B4Co3Ir3Sc2 [Cmmm, orthorhombic] | LAK (remark: doubtful: it includes the strain energy of another functional's geometry) | ΔEf -0.48 eV atom⁻¹
K2RbS4W [I-42m, tetragonal] | PET-MAD-S 1.6 (machine-learned potential) | ΔEf -1.16 eV atom⁻¹
CGe4Si [P3m1, trigonal] | PET-MAD-S 1.6 (machine-learned potential) | ΔEf 0.41 eV atom⁻¹
CoFeSb [P4/nmm] | PET-OMat-S (machine-learned potential) | ΔEf 0.04 eV atom⁻¹
Cd3MgSTe3 [P3m1] | r²SCAN | ΔEf -0.72 eV atom⁻¹
Al3BP3As [Pmm2] | PBEsol | ΔEf -0.34 eV atom⁻¹
Br2ClCs3 [P-3m1, trigonal] | RPA@r2SCAN | ΔEf -2.18 eV atom⁻¹
WRu2Ir [Cmcm] | TM (remark: doubtful: it includes the strain energy of another functional's geometry) | ΔEf -0.23 eV atom⁻¹
Al8As7Sb [P-4m2, tetragonal] | PBEsol | ΔEf -0.38 eV atom⁻¹
CdTe7Zn6 [R3m, rhombohedral] | PBEsol | ΔEf -0.39 eV atom⁻¹
Bi2HfO6Sr [R3, rhombohedral] | SevenNet-l3i5 (machine-learned potential) | ΔEf -2.24 eV atom⁻¹
ZrNbAlC [P-6m2] | SCAN+rVV10 (remark: doubtful: it includes the strain energy of another functional's geometry) | ΔEf -0.69 eV atom⁻¹